Calculated properties

| Formula | Case | Theory | Remark | Result |
|---|---|---|---|---|
| α-cristobalite SiO2(101) with 4.9 Q³ silanols/nm² | O atom (in C8H21HfN2O; bonded to H and Hf; accepting an H bond from O) of the adsorbed product of the step O-Hf(NEt2)3* + H2O → O-Hf(NEt2)2(OH)* + HNEt2 (earlier: Hf(NEt2)4 binds at O-H and loses NEt2 as HNEt2), adsorption density 0.61 nm⁻² | HSE06 ΔSCF on r2SCAN+rVV10 geometries | its lab check passed, but had no case like this; the product may have lower forms | binding energy E_b of the oxygen 1s level with respect to the vacuum level of the surface without adsorbates (calibrated to one measured line) 537.04 eV; ΔE_B(O 1s) relative to the substrate line -0.91 eV |
| monoclinic HfO2(-111) hydroxylated to 2.3 bridged and 2.3 terminal OH groups/nm² | surface O atom (bonded to 3 Hf, and to Ru of the adsorbate; 1.6 Å below the adsorbate-free surface's top heavy atom) beside the adsorbed product of the step O-H* + Ru(EtCp)(dmpd) → O-Ru(EtCp)* + Hdmpd (dmpd = 2,4-dimethylpentadienyl), adsorption density 0.76 nm⁻² | r2SCAN ΔSCF on r2SCAN+rVV10 geometries | its lab check passed, but had no case like this; the product may have lower forms | binding energy E_b of the oxygen 1s level with respect to the vacuum level of the surface without adsorbates (calibrated to one measured line) 534.99 eV; ΔE_B(O 1s) relative to the substrate line -0.22 eV; initial-state component of the O 1s binding energy shift with respect to the substrate line -0.11 eV; final-state contribution to the O 1s core-level shift relative to the substrate peak -0.11 eV |
| amorphous Al2O3 surface at a coverage of 7.2 OH per nm² | O atom (bonded to C, and to Al of the surface) of intact adsorbed butanal, adsorption density 0.90 nm⁻² | r2SCAN ΔSCF on r2SCAN+rVV10 geometries | one small patch, and a learned potential made the glass; the surface is metastable, as it has a lower form; less sure, as electrons probably drifted into a level that the hole pulls down | binding energy E_b of the oxygen 1s level with respect to the vacuum level of the surface without adsorbates (calibrated to one measured line) 538.75 eV; ΔE_B(O 1s) relative to the substrate line 2.72 eV; final-state contribution to the O 1s core-level shift relative to the substrate peak 0.28 eV |